Calculated properties

Crystal; Space group; Case; Method; Result
Al2AsP; Pmmm; 3 + 3 superlattice; DFT (PBE); volume per atom 17.5 Å^3/atom
CTaTi; Cmmm; -; DFT (PBE); mean density of states in a window of roughly ±0.4 eV centred on EF 0.467 states/eV per atom